DFT results

| Formula | Case | Method | Remark | Result |
|---|---|---|---|---|
| a-Si3N4 with 4.3 NH2/nm² and 4.3 NH/nm² | reaction Ru(tmm)(CO)3 → Ru(tmm)(CO)2* + CO (Ru(tmm)(CO)3 = tricarbonyl(trimethylenemethane)ruthenium) at a full inhibitor layer of CF3COOH (bound by CF3COOH + NH2* → C2O2F3* + NH3; 3.4 per nm²), 1.16 nm² periodic slab model | ωB97M-V//r2SCAN+rVV10 | not checked against measurements; its edge-sharing tetrahedra may be unusually reactive; one patch of a glass that a learned potential made; the slab has a lower form | transition-state energy (relative to the separated reactants) 1.37 eV; activation barrier (from the adsorbed state) 1.97 eV; shift of the transition-state energy by the inhibitor (inhibited less uninhibited surface, each at its best site) 0.52 eV; reaction energy (from the separated reactants to the adsorbed products) 1.01 eV; reaction energy (from the separated reactants to the separated products) 1.15 eV |
| clean Ru(0001) surface | reaction [C2H5S]* + HfCp(NMe2)3 → NMe2* + [C2H5S]Hf(C5H5)(NMe2)2 (HfCp(NMe2)3 = (cyclopentadienyl)tris(dimethylamido)hafnium) at a full inhibitor layer of ethanethiol (bound by EtSH → C2H5S* + ½ H2; 6.3 per nm²), less one molecule per cell,, 1.57 nm² periodic slab model | r2SCAN+rVV10 | not checked against measurements; from a constrained structure, not a true saddle | transition-state energy (relative to the separated reactants) 3.59 eV; activation barrier (from the adsorbed state) 4.37 eV |
| amorphous SiO2 surface with an OH density of 4.1 nm⁻² | reaction [C2H3O2]* + WCl5 → Cl* + [C2H3O2]WCl4 at a full inhibitor layer of acetic acid (bound by AcOH + OH* → C2H3O2* + H2O; 3.4 per nm²), 1.45 nm² periodic slab model | optB88-vdW//r2SCAN+rVV10 | not checked against measurements; an unconfirmed saddle; one patch of a glass that a learned potential made; the slab has a lower form | transition-state energy (relative to the separated reactants) 0.32 eV; activation barrier (from the adsorbed state) 1.65 eV |
| clean W(110) surface | reaction MoCl5 → MoCl4* + Cl* at a full inhibitor layer of 1-hexyne (bound by BuCCH → C6H9* + ½ H2; 5.4 per nm²), less one molecule per cell,, 1.48 nm² periodic slab model | rev-vdW-DF2//r2SCAN+rVV10 | not checked against measurements; an unconfirmed saddle; other bonds change too; the inhibitors move aside, over an unknown barrier; the top may be a constrained point on the way into the layer | transition-state energy (relative to the separated reactants) -0.81 eV; shift of the transition-state energy by the inhibitor (inhibited less uninhibited surface, each at its best site) 5.32 eV |